Computed values

With r2SCAN, we obtain for HfC in Fm-3m (in tension along [111], other stresses relaxed) (remark: past the first instability in r2SCAN) a volume change at 32.5% tensile strain of 22.2 %, a volume change at 35% tensile strain of 23.6 %, a volume change at 37.5% tensile strain of 25.0 % and a volume change at 40% tensile strain of 26.0 %.